{"formula": "AlBNAs", "sg": "P-6m2", "xc": "PET-MAD-S 1.6+D3(BJ) (machine-learned potential)", "volume [Å³ per atom]": 15.7}
{"formula": "PtIr2Al6", "sg": "Pmmm", "case": "+1% biaxial strain in the (001) plane", "xc": "PBEsol", "volume [Å³ per atom]": 17.3}